KHgSb (P63/mmc) by r²SCAN+rVV10 → hyperbolic window width ΔE 0.00 eV, metric chroma (C*) 7, L* colour parameter 71, red–green coordinate a* -6, yellowness (b*) -4, solar absorptance α$_s$ (flat surface) 63 %
Ca8Si19O40F12 (P1) by r²SCAN, of the electrons alone, at long wavelengths → optical refractive index 1.512, Δn 0.010
hexagonal LiLaI$_2$ (P$\bar{6}$m2) by PBEsol → phonon-limited electrical resistivity at 300 K in the lowest-resistivity direction 35.44 uOhm cm, ρ$_{max}$/ρ$_{min}$ over crystal directions 58.30, ρ$_{ph}$(77 K) from Ziman's resistivity formula 10.99 uOhm cm, relative temperature coefficient of the electron-phonon resistivity, d(ln ρ)/dT, at 300 K 0.344 % per K, Drude relaxation time at 300 K 26.8 fs, Drude plasma frequency ω$_p$ from PBEsol 1.86 eV
double perovskite Cs$_2$InSbCl$_6$ by a calculation of effective masses (r²SCAN on HSE06's structure, without spin-orbit coupling) (remark: or more) → energy separation to the next band at the valence band maximum 3.00 eV, smallest separation ΔE$_{min}$ to the next band for near-edge hole states 3.00 eV
scotlandite (PbSO$_3$) by HSE06 → calculated energy gap 4.44 eV
monoclinic Hg$_2$Te$_3$O$_8$ (C2/c) by HSE06 → magnetic moment 0.00 μ_B/atom
orthorhombic Sr$_3$SnS$_4$ (Cmc2$_1$) by HSE06 → calculated lowest direct bandgap 1.62 eV
AgSn4As4P (R-3m) by r²SCAN+rVV10 → mass per unit volume 6.86 g cm⁻³, E$_{compound}$ − E$_{competing}$ phases 74 meV atom⁻¹, cohesive energy E$_c$ 3.28 eV per atom, electronic DOS g(E$_F$) 0.42 per eV per atom
KBiF4 (No. 166) by r2SCAN → mass per unit volume 5.25 g cm⁻³, cohesive energy E$_c$ 3.87 eV per atom
monoclinic CsSiPTe (C2) by r²SCAN+rVV10 → enthalpy of formation -0.55 eV per atom
rhombohedral Li$_3$MgPt$_2$Ge$_2$ (R3m) by PBEsol → cell volume per atom 14.1 Å³ per atom
hexagonal ThAl$_2$C$_2$ (P6$_3$/mmc) by r2SCAN → minimum ħω_p over polarizations 2.62 eV, solar absorptance α$_s$ (flat surface) 58 %, localized surface plasmon resonance quality factor −ε$_1$/ε$_2$ at 633 nm 0.00, R at 633 nm 48 %, luminous transmittance in daylight (10 nm film) 42 %